DFT results

According to r2SCAN+rVV10, a surface O atom (bonded to In, and to W of the adsorbate; 1.0 Å above the adsorbate-free surface's top heavy atom) beside reacted WF6 (split into F5W (on In and O) and F (on In)) on clean bixbyite In₂O₃(111) surface (θ = 0.56 nm⁻²) (remark: other products may be lower) has an O-In bond distance of 2.23 Å and an O–W bond length to the adsorbate of 1.74 Å.